Task: estimate the DFT-HSE06 result for a complex of Ge replacing Si and C replacing Si (Ge_Si–C_Si) in alpha-quartz silicon dioxide (charge -1, spin 1/2, about C1 symmetry, nucleus: Si with 4 O at 1.58 to 1.63 Å, 3.25 Å from the atom with the most spin) (remark: this charge is never the stable one).
Answer: net spin on the atom (in its Voronoi cell) 0.006 electrons, net s spin on the atom (in its PAW sphere) 0.003 electrons and net p spin on the atom (in its PAW sphere) 0.003 electrons

Task: estimate the DFT-r2SCAN result for K on Zr's site in ZrO2 (Pca21) (remark: this charge state isn't settled).
Answer: Bader charge of the K atom (defect charge +3) 0.83 e, Bader charge of the K atom (defect charge 0) 0.83 e, Bader charge of the K atom (defect charge -1) 0.82 e and Bader charge of the K atom (defect charge -3) 0.80 e

Q: What does r2SCAN ΔSCF give for an O atom (neighbours Zn at 1.89 Å (which has 5 O), Zn at 1.95 Å (3 O), In at 2.05 Å (6 O); 2.84 Å from the defect) at an O vacancy holding two H (charge 0; as two H on metals; the missing O was bonded to 3 In and 1 Zn; nearest metals In at 2.1 Å, In at 2.3 Å, Zn at 2.3 Å, In at 2.4 Å and Zn at 2.9 Å) in amorphous InGaZnO4 (remark: not checked against measurements; a learned potential made the glass; includes a lasting rearrangement of the glass)?
A: The core-level O 1s binding-energy shift (relative to its element's mean in the defect-free film) is -0.56 eV.

Task: estimate the rev-vdW-DF2 result for CN/NiAl(110) with mixed Al/Ni termination.
Answer: net Bader charge on the adsorbate -1.39 e, work function change on adsorption (one adsorbate per 0.94 nm²) 0.00 eV and highest harmonic wavenumber of the adsorbate 1654 cm-1